Computed values

Task: estimate the vdW-DF-cx result for ferroelectric LiTaO$_{3}$ in R3c (+4.5% equibiaxial strain in (0001)).
Answer: energy difference ΔE with respect to the unstrained lattice 28.72 meV per atom and ⟨σ$_{∥}$⟩ (tension positive) 8.968 GPa

Q: What does GGA-PBEsol give for In5As4Sb in R3m (+1.5% uniaxial strain along [11-20])?
A: The energy difference ΔE with respect to the unstrained lattice is 1.160 meV per atom and the stress along the uniaxial loading direction (positive for tension) is 0.906 GPa.

Q: What does r²SCAN give for Ba$_{5}$Te$_{3}$SSe in Cm (+5.4% shear, axes [001] and [010])?
A: The energy difference ΔE with respect to the unstrained lattice is 9.847 meV per atom and the shear stress is 1.455 GPa.

Task: estimate the r2SCAN+SOC result for Cs$_{2}$SeF$_{2}$Cl$_{4}$ in I4/mmm (+0.75% [110] uniaxial strain).
Answer: energy difference ΔE with respect to the unstrained lattice 0.066 meV per atom and stress along the uniaxial loading direction (positive for tension) 0.099 GPa

Task: estimate the WC result for zinc-blende ZnS in F-43m (+3% uniaxial strain along [110], other dimensions held).
Answer: energy difference ΔE with respect to the unstrained lattice 6.758 meV per atom and stress along the uniaxial loading direction (positive for tension) 3.660 GPa

Task: estimate the r²SCAN result for La$_{4}$N$_{2}$S$_{3}$ in C2/c (-1.5% [010] uniaxial strain).
Answer: energy difference ΔE with respect to the unstrained lattice 1.860 meV per atom and stress along the uniaxial loading direction (positive for tension) -1.672 GPa

Task: estimate the GGA-PBEsol result for B3 AlP (+3% equibiaxial strain in (111)).
Answer: energy difference ΔE with respect to the unstrained lattice 20.47 meV per atom and ⟨σ$_{∥}$⟩ (tension positive) 5.139 GPa

Q: What does r²SCAN give for InGa$_{5}$As$_{6}$ in P31m (+3% [11-20] uniaxial strain)?
A: The energy difference ΔE with respect to the unstrained lattice is 7.367 meV per atom and the stress along the uniaxial loading direction (positive for tension) is 3.317 GPa.

Q: What does DFT-LDA give for full-Heusler TiCo$_{2}$Ga (+4.5% equibiaxial strain in (001)) (remark: doubtful)?
A: The energy difference ΔE with respect to the unstrained lattice is 30.88 meV per atom and the ⟨σ$_{∥}$⟩ (tension positive) is 11.65 GPa.

Task: estimate the r²SCAN result for GaAlN$_{2}$ in Pmn2$_{1}$ (-3% equibiaxial strain in (001)).
Answer: energy difference ΔE with respect to the unstrained lattice 31.30 meV per atom and ⟨σ$_{∥}$⟩ (tension positive) -15.81 GPa

Task: estimate the r²SCAN result for Mg4TaNbN6 in Cm (+2.4% biaxial strain in the (100) plane, other dimensions held).
Answer: energy difference ΔE with respect to the unstrained lattice 12.62 meV per atom and ⟨σ$_{∥}$⟩ (tension positive) 6.124 GPa

Q: What does r²SCAN give for Pb$_{5}$S$_{3}$Se$_{2}$ in R-3m (-1.5% [0001] uniaxial strain)?
A: The energy difference ΔE with respect to the unstrained lattice is 0.984 meV per atom and the stress along the uniaxial loading direction (positive for tension) is -0.755 GPa.

Q: What does r2SCAN+rVV10 give for InS in Pnnm (-1% equibiaxial strain in (100))?
A: The energy difference ΔE with respect to the unstrained lattice is 0.941 meV per atom and the ⟨σ$_{∥}$⟩ (tension positive) is -0.634 GPa.

Task: estimate the SOGGA result for K2NiF4-type Ca$_{2}$SiO$_{4}$ (+1% equibiaxial strain in (100)).
Answer: energy difference ΔE with respect to the unstrained lattice 1.939 meV per atom and ⟨σ$_{∥}$⟩ (tension positive) 3.243 GPa

Q: What does r2SCAN+D3(BJ)-ATM give for LiLa$_{2}$AuO$_{2}$Se$_{2}$ in P-4m2 (+0.8% equibiaxial strain in (001))?
A: The energy difference ΔE with respect to the unstrained lattice is 1.044 meV per atom and the ⟨σ$_{∥}$⟩ (tension positive) is 1.077 GPa.

Task: estimate the GFN1-xTB (tight binding) result for Ga$_{3}$P$_{2}$As in P3m1 (-3% equibiaxial strain in (0001)).
Answer: energy difference ΔE with respect to the unstrained lattice 19.71 meV per atom and ⟨σ$_{∥}$⟩ (tension positive) -4.788 GPa

Q: What does PET-OMAD-S (machine-learned potential) give for Ti$_{2}$ZnGe$_{3}$ in Amm2 (+2% biaxial strain in (100), no Poisson relaxation)?
A: The energy difference ΔE with respect to the unstrained lattice is 9.014 meV per atom and the ⟨σ$_{∥}$⟩ (tension positive) is 4.526 GPa.

Task: estimate the r²SCAN result for kesterite-type Cu$_{2}$ZnSnS$_{4}$ (+1% [001] uniaxial strain).
Answer: energy difference ΔE with respect to the unstrained lattice 0.334 meV per atom and stress along the uniaxial loading direction (positive for tension) 0.548 GPa

Q: What does r²SCAN give for rhombohedral BaTiO$_{3}$ in R3m (-0.8% equibiaxial strain in (11-20))?
A: The energy difference ΔE with respect to the unstrained lattice is 1.407 meV per atom and the ⟨σ$_{∥}$⟩ (tension positive) is -2.237 GPa.

Task: estimate the revTPSS result for CoPS in Pmn21 (+2% uniaxial strain along [100]).
Answer: energy difference ΔE with respect to the unstrained lattice 3.707 meV per atom and stress along the uniaxial loading direction (positive for tension) 4.523 GPa

Q: What does r²SCAN give for scheelite-type YVO$_{4}$ in I4$_{1}$/a (-2% [001] uniaxial strain)?
A: The energy difference ΔE with respect to the unstrained lattice is 2.575 meV per atom and the stress along the uniaxial loading direction (positive for tension) is -3.539 GPa.

Q: What does r2SCAN+SOC give for BSi$_{2}$As in I-42d (-0.5% equibiaxial strain in (100))?
A: The energy difference ΔE with respect to the unstrained lattice is 0.607 meV per atom and the ⟨σ$_{∥}$⟩ (tension positive) is -1.208 GPa.

Task: estimate the PET-OMAD-S (machine-learned potential) result for Al5P4As in I-4m2 (-1.2% uniaxial strain along [100]).
Answer: energy difference ΔE with respect to the unstrained lattice 1.118 meV per atom and stress along the uniaxial loading direction (positive for tension) -1.393 GPa

Q: What does r²SCAN give for SiGe$_{3}$O$_{8}$ in P-4 (-1.2% equibiaxial strain in (001))?
A: The energy difference ΔE with respect to the unstrained lattice is 0.502 meV per atom and the ⟨σ$_{∥}$⟩ (tension positive) is -0.429 GPa.

Q: What does PET-OMAD-S (machine-learned potential) give for GaAl$_{3}$N$_{3}$As in P3m1 (-2.4% equibiaxial strain in (0001))?
A: The energy difference ΔE with respect to the unstrained lattice is 6.732 meV per atom and the ⟨σ$_{∥}$⟩ (tension positive) is -2.830 GPa.

Q: What does AM05 give for CsRb2NbSe3Te in Cm (+1% uniaxial strain along [010])?
A: The energy difference ΔE with respect to the unstrained lattice is 0.121 meV per atom and the stress along the uniaxial loading direction (positive for tension) is 0.116 GPa.

Q: What does PET-MAD-S 1.6 (machine-learned potential) give for monoclinic WP$_{2}$ (+1.5% [100] uniaxial strain)?
A: The energy difference ΔE with respect to the unstrained lattice is 2.700 meV per atom and the stress along the uniaxial loading direction (positive for tension) is 3.850 GPa.

Q: What does DFT-LDA give for MgB$_{2}$GeO$_{6}$ in R-3 (+4.5% equibiaxial strain in (11-20))?
A: The energy difference ΔE with respect to the unstrained lattice is 33.65 meV per atom and the ⟨σ$_{∥}$⟩ (tension positive) is 12.80 GPa.

Q: What does vdW-DF-C09 give for Mg$_{2}$ZnN$_{2}$ in I4/mmm (+1% [100] uniaxial strain)?
A: The energy difference ΔE with respect to the unstrained lattice is 0.934 meV per atom and the stress along the uniaxial loading direction (positive for tension) is 2.486 GPa.

Task: estimate the r2SCAN+rVV10 result for MgZrN$_{2}$ in R-3m (-3% equibiaxial strain in (0001)).
Answer: energy difference ΔE with respect to the unstrained lattice 36.69 meV per atom and ⟨σ$_{∥}$⟩ (tension positive) -17.81 GPa

Task: estimate the SevenNet-l3i5 (machine-learned potential) result for CaPdAg$_{4}$ in F-43m (+0.5% equibiaxial strain in (111)).
Answer: energy difference ΔE with respect to the unstrained lattice 0.346 meV per atom and ⟨σ$_{∥}$⟩ (tension positive) 0.552 GPa

Q: What does DFT-LDA give for HgSc2Se2Te2 in C2, No. 5 ((001) biaxial strain, ε = +3%)?
A: The energy difference ΔE with respect to the unstrained lattice is 7.588 meV per atom and the ⟨σ$_{∥}$⟩ (tension positive) is 1.353 GPa.